Simulation summary

Calculations on Fr_i^0 in FrNiBr3 (P63/mmc, hexagonal) (30-atom cell) with r2SCAN+rVV10 yield a net μ_spin per cell of 11 μB and a max. atomic spin moment ms of 1.552 μB.

Calculations on v_Cl^0 (1-fold site) in LiCl2 (P-1, triclinic) (24-atom cell) with mTASK yield a net μ_spin per cell of 1.003 μB and a max. atomic spin moment ms of 0.528 μB.

With AM05, we obtain for H_i^0 in RbAgSiF6 (P312, trigonal) (27-atom cell) a net μ_spin per cell of 1 μB and a max. atomic spin moment ms of 0.315 μB.

Calculations on I_S (site 1 of 3) in wurtz-stannite copper zinc silicon sulfide (6.25% I) with DFT (LDA) (remark: doubtful: the k-mesh, or the interpolation on it, may be too coarse) yield a net μ_spin per cell of 0.926 μB and a max. atomic spin moment ms of 0.423 μB.

With r2SCAN+D4, we obtain for Tl substituting for Hg in Hg3AsS4Br (P63mc) (1 in 12) (remark: doubtful) a net μ_spin per cell of 0.333 μB and a max. atomic spin moment ms of 0.077 μB.

With HSE03, we obtain for a neutral Cu vacancy (4-fold site) in Cu5ZnO8 (F-43m) (28-atom cell) a net μ_spin per cell of 19 μB and a max. atomic spin moment ms of 1.069 μB.

Calculations on Cr substituting for V (8-fold site) in MgV4O10 (Amm2) (25% Cr) with DFT-HSE06 yield a net μ_spin per cell of 3 μB and a max. atomic spin moment ms of 0.956 μB.

Calculations on v_Cl^0 (3-fold site) in alpha-Y2NCl3 (24-atom cell) with r2SCAN+rVV10 yield a net μ_spin per cell of 1 μB and a max. atomic spin moment ms of 0.074 μB.

Calculations on v_F^0 (site 2 of 2) in InRhF6 (C2/m, monoclinic) (32-atom cell) with rVV10 yield a net μ_spin per cell of 1 μB and a max. atomic spin moment ms of 0.667 μB.

With GAM, we obtain for S_Sb in SrMn2Sb2 (P-3m1, trigonal) (1 in 12) (remark: doubtful) a net μ_spin per cell of 0.239 μB and a max. atomic spin moment ms of 4.200 μB.

Calculations on Ge substituting for V in VPt3 (Pm-3m) (1 in 8) with DFT (LDA) (remark: doubtful) yield a net μ_spin per cell of 8.816 μB.

Calculations on a neutral Cu interstitial in CsMnO6At (P312) (27-atom cell) with DFT-PBEsol yield a net μ_spin per cell of 8 μB and a max. atomic spin moment ms of 2.419 μB.

With DFT-r2SCAN, we obtain for Ir_Ti in LiNbO3-type magnesium titanate (R3c, rhombohedral) (7.14% Ir) a net μ_spin per cell of 1 μB and a max. atomic spin moment ms of 0.539 μB.

Calculations on Se_Al in MgAl2O4 (magnesium aluminate) (I41/amd, tetragonal) (1 in 8) with r2SCAN+rVV10 yield a net μ_spin per cell of 1 μB and a max. atomic spin moment ms of 0.428 μB.

Calculations on v_Cs^0 in Cs2NiCl5 (I4mm, tetragonal) (32-atom cell) with optB86b-vdW yield a net μ_spin per cell of 3.001 μB and a max. atomic spin moment ms of 0.553 μB.

With DFT-PBEsol, we obtain for a neutral Pd vacancy in ErPd2In (Fm-3m) (32-atom cell) (remark: doubtful) a net μ_spin per cell of 21.02 μB.